According to r²SCAN+rVV10, a top Sc atom (originally bonded to 6 F) carrying 2 CH3 (the surface has 2 F fewer) on ScF<sub>3</sub>(100) surface at a six-coordinate site (surface unit cell of 1.62 nm²) has a Bader charge of the Sc atom of 2.11 e, a total Bader charge of the ligands of -1.12 e, an outward displacement of the Sc atom of 0.10 Å, a length of the Sc atom's shortest bond to the surface of 2.03 Å and a number of the Sc atom's remaining bonds to the surface of 4.
At the r²SCAN+rVV10 level, a neutral Sc atom on Ga's site in H-precovered GaN(0001) (H adatoms at 0.75 per surface atom, 1.05 nm² cell) shows a Bader charge of the Sc atom (in the top atomic layer (a covered site)) of 1.89 e, a Bader charge of the Sc atom (in the top atomic layer (a threefold site)) of 1.90 e, a Bader charge of the Sc atom (in the third atomic layer) of 1.89 e and a Bader charge of the Sc atom (in the fifth atomic layer) of 1.90 e.
According to r2SCAN, Sc replacing Zr (ScZr) in ZrSiO<sub>4</sub> (zirconium silicate) in I4<sub>1</sub>/amd has a Bader charge of the Sc atom (defect charge +1) of 2.18 e and a Bader charge of the Sc atom (defect charge -1) of 2.20 e.
At the r²SCAN+rVV10 level, a top Sc atom (originally bonded to 5 O) carrying 2 acac (the surface has 2 H on its O atoms) on bare bixbyite Sc2O3(111) (1.67 nm² cell) (remark: a state may be metastable) shows a Bader charge of the Sc atom of 2.08 e, a total Bader charge of the ligands of -1.56 e, an outward displacement of the Sc atom of 0.10 Å, a length of the Sc atom's shortest bond to the surface of 1.93 Å and a number of the Sc atom's remaining bonds to the surface of 4.